Within SCAN, PdAu (Imm2, no. 44) (remark: doubtful: it includes the strain energy of another functional's geometry) is found to have an energy relative to the P4/nmm order of -33.03 meV/atom.
Within DFT (r2SCAN), YInN2 (Imm2, no. 44) (remark: doubtful: it includes the strain energy of another functional's geometry) is found to have an energy relative to the P4/nmm order of 23.98 meV/atom.
ordered Ba0.5Sr0.5Hf0.5Zr0.5O3 (P42/mmc, no. 131) was studied in SevenNet-0+D3(BJ) (machine-learned potential), where its energy relative to the P4/nmm order equals 1.746 meV/atom.
Within MACE-MPA-0 (machine-learned potential), ordered CaTe0.5Se0.5 (P4mm, no. 99) (P4mm order with 50% unlike pairs) is found to have an energy relative to the P4/nmm order of 6.661 meV/atom.
AuGaTe2 (I41/amd, no. 141) was studied in DFT (PBEsol) (remark: doubtful: it includes the strain energy of another functional's geometry), where its energy relative to the P4/nmm order equals -5.019 meV/atom.
ordered AgI0.5Br0.5 (P4/mmm, no. 123) was studied in PBE+D3, where its energy relative to the P4/nmm order equals 1.248 meV/atom.